Simulation summary

r²SCAN predicts that La3Ni2Al7 (space group R-3m) has an occupation n_5d per La atom of 2.4, an EF-referenced center of mass of the occupied La 5d partial DOS of -2.03 eV, an occupation n_4f per La atom of 0.2, an EF-referenced center of mass of the occupied La 4f partial DOS of -1.33 eV, an occupation n_3d per Ni atom of 8.9 and an EF-referenced center of mass of the occupied Ni 3d partial DOS of -1.83 eV. r²SCAN predicts that CaBiAlO4 (space group Cmcm) has an occupation n_6s per Bi atom of 1.7, a centre of gravity of the occupied Bi 6s states with respect to the top of the valence band of -8.81 eV, an occupation n_6p per Bi atom of 1.4, a centre of gravity of the occupied Bi 6p states with respect to the top of the valence band of -4.07 eV, an occupation n_3p per Al atom of 0.7 and a centre of gravity of the occupied Al 3p states with respect to the top of the valence band of -3.82 eV. r²SCAN gives Ti8V2Fe (space group C2/m) an occupation n_3d per Ti atom of 3.0, an EF-referenced center of mass of the occupied Ti 3d partial DOS of -1.39 eV, an occupation n_3d per V atom of 3.9, an EF-referenced center of mass of the occupied V 3d partial DOS of -1.34 eV, an occupation n_3d per Fe atom of 6.9 and an EF-referenced center of mass of the occupied Fe 3d partial DOS of -2.19 eV. r²SCAN predicts that Pd3Ag (space group Imm2) has an occupation n_4d per Pd atom of 9.3, an EF-referenced center of mass of the occupied Pd 4d partial DOS of -2.24 eV, an occupation n_4d per Ag atom of 9.8 and an EF-referenced center of mass of the occupied Ag 4d partial DOS of -4.15 eV. r²SCAN+U predicts that Tl3MnV2F9 (space group P-3m1) has an occupation n_3d per V atom of 3.4, a centre of gravity of the occupied V 3d states with respect to the top of the valence band of -0.70 eV, an occupation n_2p per F atom of 5.7 and a centre of gravity of the occupied F 2p states with respect to the top of the valence band of -6.03 eV. r²SCAN predicts that MgCoNi (space group Amm2) has an occupation n_3d per Co atom of 7.9, an EF-referenced center of mass of the occupied Co 3d partial DOS of -2.67 eV, an occupation n_3d per Ni atom of 8.9 and an EF-referenced center of mass of the occupied Ni 3d partial DOS of -2.03 eV. r²SCAN gives La2Ag2As3 (space group C2/m) an occupation n_5d per La atom of 2.0, an occupation n_4f per La atom of 0.2, a centre of gravity of the occupied La 4f states with respect to the top of the valence band of -1.62 eV, an occupation n_4d per Ag atom of 9.8, a centre of gravity of the occupied Ag 4d states with respect to the top of the valence band of -4.70 eV and an occupation n_4s per As atom of 1.6. r²SCAN+rVV10 gives Cs2PdAs2 (space group Cmcm) an occupation n_5p per Cs atom of 5.9, a centre of gravity of the occupied Cs 5p states with respect to the top of the valence band of -9.55 eV, an occupation n_4d per Pd atom of 9.3, a centre of gravity of the occupied Pd 4d states with respect to the top of the valence band of -2.29 eV, an occupation n_4s per As atom of 1.7 and a centre of gravity of the occupied As 4s states with respect to the top of the valence band of -10.32 eV.